Task: estimate the DFT (r2SCAN) result for Y$_2$Pt$_3$PdZn$_2$ in P3m1.
Answer: formation energy -1.01 eV/atom

Task: estimate the r2SCAN-L result for ScZrGa$_4$ in F$\bar{4}$3m.
Answer: formation energy -0.47 eV/atom

Q: What does DFT (r2SCAN) give for VCu2Pd in I4/mmm?
A: The formation energy is -0.08 eV/atom.

Q: What does hybrid DFT (HSE06) give for Ca2Pd2Ag in Immm (remark: doubtful: it includes the strain energy of another functional's geometry)?
A: The formation energy is -0.67 eV/atom.